First-principles data

Compound  Space group  Case  Theory  Remark  Result
C3Zr4  R-3m  -  DFT (PBEsol)  -  near-Fermi-level density of states (DOS, window half-width ≈ 0.2 eV) 0.326 states/eV per atom; isotropic shear modulus μ (Hill approximation) 100.3 GPa; Young's modulus (Voigt–Reuss–Hill average) 249.9 GPa; elastic constant C11 378.0 GPa; elastic constant C12 88.36 GPa; elastic constant C13 69.05 GPa
hcp Al  P63/mmc  +1.6% strain along the [0001] axis, no transverse cell relaxation  OFR2  doubtful: the k-mesh, or the interpolation on it, may be too coarse  elastic strain energy 2.708 meV per atom; uniaxial stress (tension positive) 2.814 GPa
C26H18Se2  P-1  under 2 GPa pressure  rVV10  doubtful: the cell isn't fully relaxed  harmonic average of the effective mass of holes over crystal directions 3.094 m_e
C4Fe3Mn  Pmm2  -  hybrid DFT (HSE06)  -  near-Fermi-level density of states (DOS, window half-width ≈ 0.2 eV) 0.220 states/eV per atom